HSE06 run on Ga2GeS in I-42d finished: smallest vertical energy difference, up to 5 eV, between the electron band and the next band near the conduction band edge in HSE06 = 0.59 eV
HSE06 run on In3SbTe3 in Cm, carriers: electrons finished: smallest vertical energy difference, up to 5 eV, between the electron band and the next band near the conduction band edge in HSE06 = 0.46 eV
HSE06 run on ordered GaSe0.75S0.25 in P6_3mc, carriers: electrons finished: smallest vertical energy difference, up to 5 eV, between the electron band and the next band near the conduction band edge in HSE06 = 0.00 eV
HSE06 run on AgGaTe2 in I-42d finished: smallest vertical energy difference, up to 5 eV, between the electron band and the next band near the conduction band edge in HSE06 = 1.30 eV, heavier of the HSE06 electron and hole DOS masses = 0.339 mₑ
HSE06 run on K6O7Ti2 in P2_1/c, carriers: electrons finished: smallest vertical energy difference, up to 5 eV, between the electron band and the next band near the conduction band edge in HSE06 = 1.16 eV
HSE06 run on GaNOZn in Pmc2_1 finished: smallest vertical energy difference, up to 5 eV, between the electron band and the next band near the conduction band edge in HSE06 = 2.75 eV
HSE06 run on CaGaGeH in P3m1 finished: smallest vertical energy difference, up to 5 eV, between the electron band and the next band near the conduction band edge in HSE06 = 0.85 eV
HSE06 run on S2Sn in Fd-3m finished: smallest vertical energy difference, up to 5 eV, between the electron band and the next band near the conduction band edge in HSE06 = 0.01 eV, larger of the average electron and hole effective masses in HSE06 = 0.82 mₑ
HSE06 run on AsCuGeS in Pca2_1, carriers: electrons finished: smallest vertical energy difference, up to 5 eV, between the electron band and the next band near the conduction band edge in HSE06 = 0.04 eV
HSE06 run on chalcopyrite As2BeSi finished: smallest vertical energy difference, up to 5 eV, between the electron band and the next band near the conduction band edge in HSE06 = 0.00 eV
HSE06 run on FPSrZn in P4/nmm finished: smallest vertical energy difference, up to 5 eV, between the electron band and the next band near the conduction band edge in HSE06 = 0.57 eV
HSE06 run on AgInSnS4 in Imma finished: smallest vertical energy difference, up to 5 eV, between the electron band and the next band near the conduction band edge in HSE06 = 0.25 eV
HSE06 run on AlTe2Tl in I4/mcm finished: smallest vertical energy difference, up to 5 eV, between the electron band and the next band near the conduction band edge in HSE06 = 1.78 eV
HSE06 run on irarsite (AsIrS) in P2_13, carriers: electrons finished: smallest vertical energy difference, up to 5 eV, between the electron band and the next band near the conduction band edge in HSE06 = 0.47 eV
HSE06 run on alpha-SSn finished: smallest vertical energy difference, up to 5 eV, between the electron band and the next band near the conduction band edge in HSE06 = 0.79 eV, larger of the average electron and hole effective masses in HSE06 = 0.479 mₑ
HSE06 run on N2WY in P-1, carriers: electrons finished: smallest vertical energy difference, up to 5 eV, between the electron band and the next band near the conduction band edge in HSE06 = 0.08 eV
HSE06 run on P2PtSi3 in P1 finished: smallest vertical energy difference, up to 5 eV, between the electron band and the next band near the conduction band edge in HSE06 = 0.72 eV
HSE06 run on Ba2SiTe4 in P2_1/m finished: smallest vertical energy difference, up to 5 eV, between the electron band and the next band near the conduction band edge in HSE06 = 0.31 eV
HSE06 run on BiO4Sc in P2/c finished: smallest vertical energy difference, up to 5 eV, between the electron band and the next band near the conduction band edge in HSE06 = 1.63 eV
HSE06 run on orthorhombic N2SiZn finished: smallest vertical energy difference, up to 5 eV, between the electron band and the next band near the conduction band edge in HSE06 = 1.90 eV